Computed values

pristine InP (110) facet, surface In atom (bonded to 3 P, and to O of the adsorbate; 0.2 Å below the adsorbate-free surface's top heavy atom) beside the adsorbed product of the step MeOH → OMe* + H* (MeOH dissociates at a bond to H), coverage 0.68 per nm² by r2SCAN+rVV10 (remark: the product may have lower forms) -> length of the shortest indium–phosphorus bond 2.52 angstrom, largest bond length d(In–P) 2.64 angstrom, substrate–adsorbate bond distance d(In–O) 2.02 angstrom